First-principles data

[HSE06 (partly with r2SCAN force constants) + T-matrix and Boltzmann transport] beta-Si3N4, substitutional Sn impurity at the Si site (Sn_{Si}), charge -2, Sn relaxed off the site, like an interstitial beside a vacancy, no free-carrier scattering, 1e20 defects/cm³ (remark: the same calculation in r2SCAN missed its lab check on dopants that give free carriers; this method makes the pure crystal's conductivity far too high): mean phonon-defect scattering rate at 2 THz (mass perturbation only) = 1.8 ns⁻¹, mean phonon-defect scattering rate at 3 THz (mass perturbation only) = 17 ns⁻¹, mean phonon-defect scattering rate at 4 THz (mass perturbation only) = 68 ns⁻¹, mean phonon-defect scattering rate at 6 THz (mass perturbation only) = 190 ns⁻¹, mean phonon-defect scattering rate at 8 THz (mass perturbation only) = 90 ns⁻¹, mean phonon-defect scattering rate at 12 THz (mass perturbation only) = 66 ns⁻¹
[r2SCAN + T-matrix and Boltzmann transport] 3C-SiC [F-43m], Sb on C's site, charge +1, no free-carrier scattering, 1e20 defects/cm³ (remark: this method missed its lab check on dopants that give free carriers): mean phonon-defect scattering rate at 2 THz (mass perturbation only) = 1.3 ns⁻¹, mean phonon-defect scattering rate at 3 THz (mass perturbation only) = 11 ns⁻¹, mean phonon-defect scattering rate at 4 THz (mass perturbation only) = 90 ns⁻¹, mean phonon-defect scattering rate at 6 THz (mass perturbation only) = 290 ns⁻¹, mean phonon-defect scattering rate at 8 THz (mass perturbation only) = 81 ns⁻¹, mean phonon-defect scattering rate at 12 THz (mass perturbation only) = 74 ns⁻¹
[HSE06 (partly with r2SCAN force constants) + T-matrix and Boltzmann transport] α-GaN, substitutional Rh impurity at the Ga site (Rh_{Ga}), charge +2, no free-carrier scattering, 1e20 defects/cm³ (remark: the same calculation in r2SCAN missed its lab check on dopants that give free carriers; from a small supercell, whose images affect the defect strongly): mean phonon-defect scattering rate at 1 THz (mass perturbation only) = 0.010 ns⁻¹, mean phonon-defect scattering rate at 1.5 THz (mass perturbation only) = 0.056 ns⁻¹, mean phonon-defect scattering rate at 2 THz (mass perturbation only) = 0.20 ns⁻¹, mean phonon-defect scattering rate at 3 THz (mass perturbation only) = 1.6 ns⁻¹, mean phonon-defect scattering rate at 4 THz (mass perturbation only) = 14 ns⁻¹, mean phonon-defect scattering rate at 6 THz (mass perturbation only) = 15 ns⁻¹
[HSE06 (partly with r2SCAN force constants) + T-matrix and Boltzmann transport] α-Al2O3 [R-3c], C on O's site, charge -1, 1 unpaired electron, no free-carrier scattering, 1e20 defects/cm³ (remark: the same calculation in r2SCAN missed its lab check on dopants that give free carriers; leaves out scattering by the defect's spin or reorientation): mean phonon-defect scattering rate at 2 THz (mass perturbation only) = 0.0015 ns⁻¹, mean phonon-defect scattering rate at 3 THz (mass perturbation only) = 0.0075 ns⁻¹, mean phonon-defect scattering rate at 4 THz (mass perturbation only) = 0.023 ns⁻¹, mean phonon-defect scattering rate at 6 THz (mass perturbation only) = 0.12 ns⁻¹, mean phonon-defect scattering rate at 8 THz (mass perturbation only) = 0.26 ns⁻¹, mean phonon-defect scattering rate at 12 THz (mass perturbation only) = 5.7 ns⁻¹
[HSE06 (partly with r2SCAN force constants) + T-matrix and Boltzmann transport] zinc-blende GaP [F-43m], substitutional Mo impurity at the Ga site (Mo_{Ga}), charge +1, 2 unpaired electrons, no free-carrier scattering, 1e20 defects/cm³ (remark: the same calculation in r2SCAN missed its lab check on dopants that give free carriers; leaves out scattering by the defect's spin or reorientation; from a small supercell, whose images affect the defect strongly): mean phonon-defect scattering rate at 0.5 THz (mass perturbation only) = 0.0013 ns⁻¹, mean phonon-defect scattering rate at 1 THz (mass perturbation only) = 0.024 ns⁻¹, mean phonon-defect scattering rate at 1.5 THz (mass perturbation only) = 0.17 ns⁻¹, mean phonon-defect scattering rate at 2 THz (mass perturbation only) = 0.98 ns⁻¹, mean phonon-defect scattering rate at 3 THz (mass perturbation only) = 14 ns⁻¹
[r2SCAN + T-matrix and Boltzmann transport] ZnInGaO4 [R3m], substitutional La impurity at the In site (La_{In}), ordered model, neutral, 1e20 defects/cm³ (remark: this method missed its lab check; the real, disordered material conducts heat much less well): mean phonon-defect scattering rate at 0.5 THz (mass perturbation only) = 0.00068 ns⁻¹, mean phonon-defect scattering rate at 1 THz (mass perturbation only) = 0.011 ns⁻¹, mean phonon-defect scattering rate at 1.5 THz (mass perturbation only) = 0.069 ns⁻¹, mean phonon-defect scattering rate at 2 THz (mass perturbation only) = 0.28 ns⁻¹, mean phonon-defect scattering rate at 3 THz (mass perturbation only) = 5.6 ns⁻¹, mean phonon-defect scattering rate at 4 THz (mass perturbation only) = 5.5 ns⁻¹
[PBEsol (partly with r2SCAN force constants) + T-matrix and Boltzmann transport] zinc-blende GaAs, substitutional I impurity at the As site (I_{As}), charge +2, no free-carrier scattering, 1e20 defects/cm³ (remark: the same calculation in r2SCAN missed its lab check on dopants that give free carriers): mean phonon-defect scattering rate at 0.5 THz (mass perturbation only) = 0.0078 ns⁻¹, mean phonon-defect scattering rate at 1 THz (mass perturbation only) = 0.18 ns⁻¹, mean phonon-defect scattering rate at 1.5 THz (mass perturbation only) = 2.2 ns⁻¹, mean phonon-defect scattering rate at 2 THz (mass perturbation only) = 12 ns⁻¹, mean phonon-defect scattering rate at 3 THz (mass perturbation only) = 6.3 ns⁻¹, mean phonon-defect scattering rate at 4 THz (mass perturbation only) = 4.7 ns⁻¹
[HSE06 (partly with r2SCAN force constants) + T-matrix and Boltzmann transport] wurtzite AlN [P63mc], La on Al's site, neutral, 1e20 defects/cm³ (remark: the same calculation in r2SCAN missed its lab check; from a small supercell, whose images affect the defect strongly): mean phonon-defect scattering rate at 2 THz (mass perturbation only) = 3.1 ns⁻¹, mean phonon-defect scattering rate at 3 THz (mass perturbation only) = 34 ns⁻¹, mean phonon-defect scattering rate at 4 THz (mass perturbation only) = 330 ns⁻¹, mean phonon-defect scattering rate at 6 THz (mass perturbation only) = 110 ns⁻¹, mean phonon-defect scattering rate at 8 THz (mass perturbation only) = 59 ns⁻¹, mean phonon-defect scattering rate at 12 THz (mass perturbation only) = 72 ns⁻¹
[PBEsol (partly with r2SCAN force constants) + T-matrix and Boltzmann transport] BN [F-43m], substitutional Cr impurity at the B site (Cr_{B}), charge +1, 2 unpaired electrons, no free-carrier scattering, 1e20 defects/cm³ (remark: the same calculation in r2SCAN missed its lab check on dopants that give free carriers; leaves out scattering by the defect's spin or reorientation; from a small supercell, whose images affect the defect strongly): mean phonon-defect scattering rate at 3 THz (mass perturbation only) = 0.30 ns⁻¹, mean phonon-defect scattering rate at 4 THz (mass perturbation only) = 1.1 ns⁻¹, mean phonon-defect scattering rate at 6 THz (mass perturbation only) = 9.9 ns⁻¹, mean phonon-defect scattering rate at 8 THz (mass perturbation only) = 87 ns⁻¹, mean phonon-defect scattering rate at 12 THz (mass perturbation only) = 160 ns⁻¹, mean phonon-defect scattering rate at 16 THz (mass perturbation only) = 72 ns⁻¹
[r2SCAN + T-matrix and Boltzmann transport] rock-salt MgO, substitutional S impurity at the O site (S_{O}), neutral, 1e20 defects/cm³ (remark: this method missed its lab check): mean phonon-defect scattering rate at 2 THz (mass perturbation only) = 0.038 ns⁻¹, mean phonon-defect scattering rate at 3 THz (mass perturbation only) = 0.20 ns⁻¹, mean phonon-defect scattering rate at 4 THz (mass perturbation only) = 0.69 ns⁻¹, mean phonon-defect scattering rate at 6 THz (mass perturbation only) = 4.4 ns⁻¹, mean phonon-defect scattering rate at 8 THz (mass perturbation only) = 11 ns⁻¹, mean phonon-defect scattering rate at 12 THz (mass perturbation only) = 19 ns⁻¹
[r2SCAN + T-matrix and Boltzmann transport] cubic diamond (C), N substitutional (N_{C}), charge +1, no free-carrier scattering, 1e20 defects/cm³ (remark: this method missed its lab check on dopants that give free carriers): mean phonon-defect scattering rate at 4 THz (mass perturbation only) = 0.0012 ns⁻¹, mean phonon-defect scattering rate at 6 THz (mass perturbation only) = 0.0063 ns⁻¹, mean phonon-defect scattering rate at 8 THz (mass perturbation only) = 0.022 ns⁻¹, mean phonon-defect scattering rate at 12 THz (mass perturbation only) = 0.14 ns⁻¹, mean phonon-defect scattering rate at 16 THz (mass perturbation only) = 0.82 ns⁻¹, mean phonon-defect scattering rate at 24 THz (mass perturbation only) = 2.8 ns⁻¹
[HSE06 (partly with r2SCAN force constants) + T-matrix and Boltzmann transport] cubic BAs [F-43m], Si on B's site, charge +1, no free-carrier scattering, 1e20 defects/cm³ (remark: the same calculation in r2SCAN missed its lab check on dopants that give free carriers): mean phonon-defect scattering rate at 1.5 THz (mass perturbation only) = 0.012 ns⁻¹, mean phonon-defect scattering rate at 2 THz (mass perturbation only) = 0.039 ns⁻¹, mean phonon-defect scattering rate at 3 THz (mass perturbation only) = 0.25 ns⁻¹, mean phonon-defect scattering rate at 4 THz (mass perturbation only) = 1.3 ns⁻¹, mean phonon-defect scattering rate at 6 THz (mass perturbation only) = 3.3 ns⁻¹, mean phonon-defect scattering rate at 8 THz (mass perturbation only) = 0.87 ns⁻¹